- orthorhombic COZr4 (space group No. 30), neutral native zirconium interstitial (Zr_i), 24-atom host supercell: HSE06 hybrid DFT D(E) averaged from about 0.4 eV below to about 0.4 eV above EF 0.449 states/eV per atom
- monoclinic AsBe4N6Sb (space group No. 8): v2-sregTM electron band mass 0.40 m0